According to PBE+D3(BJ), W$_{2}$Mo$_{2}$S$_{3}$Se$_{5}$ (space group Pm) has a shortest W–neighbor distance in the first coordination shell of 2.399 Å and a longest W–X distance (X = first-shell neighbor) of 2.538 Å. At the PBEsol level, ferberite (iron tungstate) (space group P2/c) shows a shortest W–neighbor distance in the first coordination shell of 1.824 Å and a longest W–X distance (X = first-shell neighbor) of 2.101 Å. According to PBE+D3(BJ), NbW$_{3}$S$_{7}$Se (space group Pm) has a shortest W–neighbor distance in the first coordination shell of 2.404 Å and a longest W–X distance (X = first-shell neighbor) of 2.539 Å. According to r2SCAN+D3(BJ), WMoS2Te2 (space group Cm) has a shortest W–neighbor distance in the first coordination shell of 2.386 Å and a longest W–X distance (X = first-shell neighbor) of 2.386 Å. According to PBEsol, HfWO$_{5}$ (space group Pm) has a shortest W–neighbor distance in the first coordination shell of 1.791 Å and a longest W–X distance (X = first-shell neighbor) of 2.082 Å. According to PBEsol, SnWO5 (space group Pm) (+1.5% shear strain between [001] and [010]) has a shortest W–neighbor distance in the first coordination shell of 1.800 Å and a longest W–X distance (X = first-shell neighbor) of 2.045 Å. At the r2SCAN+D3(BJ) level, W$_{4}$SeTe$_{7}$ (space group Pm) shows a shortest W–neighbor distance in the first coordination shell of 2.638 Å and a longest W–X distance (X = first-shell neighbor) of 2.876 Å. According to PBE, raspite-type lead tungstate has a shortest W–neighbor distance in the first coordination shell of 1.793 Å and a longest W–X distance (X = first-shell neighbor) of 2.260 Å. At the PBE level, W$_{4}$MoN$_{5}$ (space group Cm) shows a shortest W–neighbor distance in the first coordination shell of 2.151 Å and a longest W–X distance (X = first-shell neighbor) of 2.219 Å. According to r2SCAN, TiTa$_{2}$W$_{3}$ (space group P2/m) has a shortest W–neighbor distance in the first coordination shell of 2.728 Å and a longest W–X distance (X = first-shell neighbor) of 3.238 Å.